DFT results

crystal, system, functional, remark, "log10 k_fwd (k_fwd in s⁻¹, adsorbed reactant) at 250 °C"
amorphous HfO2 surface bearing 6.7 OH groups per nm², "reaction SiMe3(NEt2) → SiMe3* + NEt2* (with one of the surface's OH pulled off it and onto the Si, so that the unit has no bond to the surface; SiMe3(NEt2) = (diethylamino)trimethylsilane), supercell area 1.19 nm², p_gas = 10 Pa", transition-state theory on rev-vdW-DF2//r2SCAN+rVV10, this method missed its lab check on sticking probabilities; one patch of a glass that a learned potential made; with estimated vibrations, -6.1